{"formula": "SrFeO₂", "sg": "P4/mmm, #123", "xc": "r²SCAN", "energy of formation [eV/atom]": -1.73}
{"formula": "Co4InAlB4", "sg": "Cmmm", "xc": "PET-OMat-S (machine-learned potential)", "energy of formation [eV/atom]": -0.20}
{"formula": "silicon carbide (SiC)", "sg": "P3m1, #156", "observed": "SiC (phase not stated): formation enthalpy = -62.76 kJ/mol (298 K)", "xc": "PBE", "remark": "doubtful: it includes the strain energy of another functional's geometry", "energy of formation [eV/atom]": -0.27}
{"formula": "Na₂Ga₂Se₃Te", "sg": "P3m1, #156", "xc": "LDA", "energy of formation [eV/atom]": -0.62}